DFT results

r2SCAN+rVV10 predicts that orthorhombic Rb2TaNiS4 [Fddd, #70] has a Ni magnetic moment of 0.82 μB and a S magnetic moment of 0.03 μB.
r2SCAN predicts that CaCr6Ge6 [Amm2] has a 3d orbital population per Cr atom (occupied states) of 5.1, an occupied Cr 3d band center relative to the Fermi level of -2.26 eV, a 4s orbital population per Ge atom (occupied states) of 1.5, an occupied Ge 4s band center relative to the Fermi level of -8.87 eV, a 4p orbital population per Ge atom (occupied states) of 3.0 and an occupied Ge 4p band center relative to the Fermi level of -3.24 eV.
r2SCAN gives Ti2TaAlC2 [P63/mmc] a mean atomic volume of 12.9 Å³ per atom.
r2SCAN gives tetragonal La2Ni3AuAs4 [P-4m2, #115] an imaginary part of the dielectric constant due to interband transitions at 0.5 eV of 51, an imaginary part of the dielectric constant due to interband transitions at 0.75 eV of 42, an imaginary part of the dielectric constant due to interband transitions at 1 eV of 27, an imaginary part of the dielectric constant due to interband transitions at 1.25 eV of 18, an imaginary part of the dielectric constant due to interband transitions at 1.5 eV of 18 and an imaginary part of the dielectric constant due to interband transitions at 2 eV of 16.
r2SCAN predicts that monoclinic TlIn(SeO4)2 [C2/m, #12] has a formation energy of -1.02 eV per atom.
r2SCAN gives orthorhombic CuAl [Pmma, #51] a Cu 3d partial density of states at the Fermi level per eV per Cu atom of 0.051 and an Al 3p partial density of states at the Fermi level per eV per Al atom of 0.12.
r2SCAN gives Cs2KTmF6 [Fm-3m] (remark: 4f levels left out) an energy above the convex hull of 0.0 meV/atom and a ρ_calc of 4.76 g/cm^3.
r2SCAN predicts that tetragonal Ca2NiAl4Sn2 [I4/mmm, #139] has a shear modulus G of 40.6 GPa, a modulus of elasticity of 101 GPa, a Poisson ratio of 0.24, a ρ_calc of 4.23 g/cm^3, a bulk modulus (K) of 63.7 GPa and an elastic anisotropy index Aᵁ of 0.18.